formula & space group & system & functional & remark & result \\
\hline
β-Si$_{3}$N$_{4}$ & P6$_{3}$/m & Fe interstitial (Fe$_\text{i}$), charge -2, spin 1, about Cs symmetry, nucleus: Si with 4 N at 1.71 to 1.79 Å and 1 Fe at 2.35 Å, 2.35 Å from the atom with the most spin & hybrid DFT (HSE06) & - & Voronoi spin population of the atom -0.016 electrons; l = 0 projected spin population in the atom's PAW sphere -0.001 electrons; local p-channel spin population (PAW-sphere projection) -0.005 electrons; d-orbital spin population in the atom's PAW sphere -0.004 electrons \\
gas-phase reaction SiI(CH3)3 → Si(CH2)(CH3)2 + HI & - & - & ωB97M(2)//ωB97M-V & the same calculation in ωB97M-V missed its lab check on main-group barriers; the saddle lies below the separated products & one-step enthalpy of activation, 298 K 295.7 kJ/mol \\
wz-AlN:Zn,Zr with 16.7% Zn and 16.7% Zr as percentages of all cation sites & - & (0001)-oriented film at +3% biaxial strain, single Al$_{32}$Zn$_{8}$Zr$_{8}$N$_{48}$ special quasirandom structure, monodomain & DFT (PBEsol) & not checked against measurements & elastic stiffness coefficient c11 (Voigt notation) 268 GPa; elastic stiffness coefficient c12 (Voigt notation) 116 GPa; elastic stiffness coefficient c13 (Voigt notation) 115 GPa; elastic stiffness coefficient c33 (Voigt notation) 183 GPa; elastic stiffness coefficient c44 (Voigt notation) 100 GPa \\
the reaction Si2H6* + Cl* → SiH3SiH2* + HCl* on Si-terminated TaSi2(10-12) & - & - & harmonic transition-state theory on RPBE//rev-vdW-DF2 & an adsorbate has partly split; a lower path, on which other bonds change too, may exist & log10 of the site-normalized forward rate constant in s⁻¹ at unit coverages, 200 °C -5.3; log10 of the site-normalized forward rate constant in s⁻¹ at unit coverages, 300 °C -1.8; log10 of the site-normalized forward rate constant in s⁻¹ at unit coverages, 400 °C 0.7 \\